Computed values

DFT-PBEsol run on orthorhombic NaLi₂Zr₃Rh₃Sn₃ (Imm2, No. 44) finished: bulk modulus = 131 GPa
SevenNet-l3i5+D3(BJ) (machine-learned potential) run on monoclinic BaHfAs₂O₈ (C2/m, No. 12) finished: bulk modulus = 51 GPa